Calculated properties

| compound | space group | case | method | remark | result |
|---|---|---|---|---|---|
| adsorbed COOH on Ru(10-15) | - | - | optB88-vdW//rev-vdW-DF2 | the same calculation in rev-vdW-DF2 missed its lab check | ΔE_form with H2O, CH4 and H2 gases as the energy reference 0.69 eV |
| beta-Si3N4 | - | O_N–P_Si, charge -1, spin 1/2, on the N site with 3 Si at a mean 1.73 Å, about C1 symmetry, nucleus: N with 3 Si at 1.72 to 1.74 Å, 3.03 Å from the atom with the most spin | PBEsol on HSE06 geometries | this charge is never the stable one | isotropic hyperfine parameter A_iso of ¹⁴N 4.02 MHz; nitrogen-14 anisotropic hyperfine parameter (A∥ − a)/2 1.77 MHz; CQ(¹⁴N) -2.26 MHz; local spin population from Voronoi analysis 0.044 electrons |
| the reaction SiI2OCH(CH3)2* → CH3CH(CH3)O* + SiI2* on Si-terminated C49-TiSi2(021) (axes a < c < b) | - | - | harmonic transition-state theory on r²SCAN+rVV10//rev-vdW-DF2 | the same calculation in rev-vdW-DF2 missed its lab check on barriers | log10(kf/s⁻¹) at 200 °C 8.5; log10(kf/s⁻¹) at 300 °C 9.2; log10(kf/s⁻¹) at 400 °C 9.7 |
| third transition state in the aqueous cleavage of the Al-O bond of Al(OH)2(H2O)-OSi(OH)3 (a cluster model of a silicate of Al) by HCl | - | 3 further explicit waters, etchant at 1 mol/L, its parts already together, a path on which the metal first binds the new group; at this point: Al-O breaks | B3LYP-D4/C-PCM | - | Al–O(leaving group) distance 2.448 angstrom; magnitude of the imaginary vibrational frequency 85 cm⁻¹ |
| a-SiO2 (4.1 OH/nm²) | - | reaction O-H* + SiH3Cl → O-SiH3* + HCl, 1.45 nm² cell, gas at 10 Pa | transition-state theory on ωB97M-V//r²SCAN+rVV10 | r2SCAN+rVV10 missed its lab check on sticking probabilities; one patch of a glass that a learned potential made; the reference surface relaxed to a lower form; the slab has a lower form | log10 of the back-reaction rate constant in s⁻¹ at 250 °C 2.0; log10 of the reactive uptake coefficient at 250 °C -9.3 |
| monoclinic HfO2 | P21/c | N on O's site, on the O site with 3 Hf neighbours at a mean 2.08 Å, net spin 0 μB at charge +3 and 1 μB at charge +2, in a metastable form at charge +3 | DFT-r2SCAN | one charge is never the lowest (negative U); a lower electronic state was found; one charge would lose its carrier to a band; such energies were too low in their lab check | vertical emission energy for recombination of a conduction band electron with the defect in charge state +3 3.58 eV |
| reduced-density amorphous InGaZnO4 (ρ = 5.24 g cm⁻³) | - | Ga atom (bonded to 4 O; 3.17 Å from the defect) at an O vacancy holding two H (charge +2; as one H on metal and a hydroxyl; the missing O was bonded to 2 In and 1 Ga; nearest metals Ga at 1.8 Å, In at 2.3 Å, In at 2.4 Å, Ga at 3.2 Å and In at 3.4 Å) | DFT-r2SCAN | such values missed their lab check; a learned potential made the glass; the sign means little, as η is near 1 | ⁷¹Ga quadrupole coupling constant (C_Q) 15.8 MHz; η (EFG) 0.95 |
| freestanding anatase (I41/amd) TiO2 (110) slab with 8 cation layers | - | bare | HSE06 on r²SCAN+rVV10 geometries | not checked against measurements; the k-mesh can miss a band edge | average bulk-based EA of the two surfaces 4.24 eV |